Simulation summary

Compound, Space group, System, Functional, Remark, Result, measured
Sn2CaO3, "Pnma, orthorhombic", -, DD-r2SCANH, -, calculated widest gap near the Fermi level 2.644 eV; calculated gap between filled and empty levels 2.644 eV, -
RuScBa2O6, "Fm-3m, cubic", -, PBEsol+DMFT, not the ground state, largest lasting moment of a d shell in the paramagnet 2.315 μB; largest instantaneous moment of a d shell 2.639 μB, -
InIr4Y5, "P4/mmm, tetragonal", -, r2SCAN+SOC, doubtful, density of states within about 0.2 eV of the Fermi level 0.392 states/eV per atom, -
V3Fe, Pm-3n, "Mn substituting for Fe, 1 in 8", r²SCAN, -, density of states within about 0.4 eV of the Fermi level 0.804 states/eV per atom, -
CuRbO2(100) surface, "Cmcm, orthorhombic", 9.7 Å film, SevenNet-l3i5 (machine-learned potential), -, surface energy 0.2 J/m², -
GaAu2CaGe(100) surface, "P4/nmm, tetragonal", 8.6 Å film, LDA, doubtful: it includes the strain energy of another functional's geometry, surface energy 1.0 J/m², -
FeReP(010) surface, "Pnma, orthorhombic", 7.5 Å film, HSE06, -, calculated band gap 0.0 eV, -
Mo2W3S6Se4, "Cm, monoclinic", "2D sheet, 2 layers", rev-vdW-DF2, -, electron affinity 4.1 eV, -
NbTaTi3(110) surface, "C2/m, monoclinic", 9.6 Å film, HISS, -, density of states within about 0.2 eV of the Fermi level 0.879 states/eV per atom, -
CaPt4Si2, P42/mnm, -, r²SCAN, -, lattice constant a 7.800 Å; lattice constant c 3.780 Å, -
Ni6Nb2Ta5, -, "slab cut parallel to the (10-11) plane, about 8 Å thick (on the ordered crystal's own axes), with Mo for the outermost Nb", PBEsol, -, density of states within about 0.2 eV of the Fermi level 1.076 states/eV per atom, -
AlGa4Sc3As8, "Pm, monoclinic", -, M06-HF, -, calculated band gap 5.9 eV, -
SnGe15, "Amm2, orthorhombic", "neutral Ge vacancy (site 7 of 11), 32-atom cell, Sn-rich", HSE06, doubtful: it includes the strain energy of another functional's geometry, formation energy 2.1 eV, -
Ca3PBr2Cl, "P4/mmm, tetragonal", -, HSE06, -, bulk modulus 40 GPa, -
corundum-type Ti2O3, R-3c, "Y substituting for Ti, 1 in 16", SCAN+rVV10, doubtful: it includes the strain energy of another functional's geometry, substitution energy -0.6 eV, -
BaFeP, P4/nmm, "(100) surface, 5.7 Å film", PBEsol, -, density of states within about 0.2 eV of the Fermi level 0.843 states/eV per atom; spin polarisation near the Fermi level -2.69 %; largest spin moment on one atom 0.594 μB, -
CoCuS2, "R-3m, rhombohedral", -, HISS, doubtful, electron effective mass 0.51 electron masses, -
cubic FeBaO3, "Pm-3m, cubic", "Se atom occupying an O lattice site, 8.33% Se", PBEsol, -, density of states within about 0.4 eV of the Fermi level 0.308 states/eV per atom; spin polarisation near the Fermi level -17.35 %; net spin moment of the cell 15.68 μB; largest spin moment on one atom 2.985 μB, -
BaPt2Zn4, P42/mnm, "Ir substituting for Pt, 1 in 8", PBEsol, -, substitution energy 1.1 eV, -
minium (red lead), -, "Hf atom occupying a Pb lattice site (6-fold site), 1 in 12", HSE06, -, calculated widest gap near the Fermi level 2.287 eV; calculated gap between filled and empty levels 2.287 eV, "undoped Pb3O4 (red lead, P42/mbc): band gap 2.25 eV"
cadmium silicon phosphide chalcopyrite, -, "Zn atom occupying a Cd lattice site, 25% Zn", HSE06, -, calculated widest gap near the Fermi level 2.010 eV; calculated gap between filled and empty levels 2.010 eV, undoped CdSiP2 (I-42d): band gap 2.2 eV
double perovskite NbCoSr2O6, "Fm-3m, cubic", "Zn atom occupying a Co lattice site, 1 in 4", GAM, "doubtful: the cells may be in different spin or electronic states, so their differences needn't come from the stated change", substitution energy -2.2 eV, -
VW3S5Se3, "Pm, monoclinic", "neutral W-on-Se antisite (site 3 of 3), 24-atom cell", r2SCAN+rVV10+SOC, -, density of states within about 0.4 eV of the Fermi level 0.078 states/eV per atom, -
CrZnLa2O6(11-20) surface, "R-3, rhombohedral", 5.5 Å film, CHGNet 0.3.0 (machine-learned potential), -, surface energy 0.6 J/m², -